{"formula": "monoclinic YLu4La3O12", "sg": "Pm, no. 6", "xc": "r²SCAN", "magnetic moment [μB per atom]": 0.00}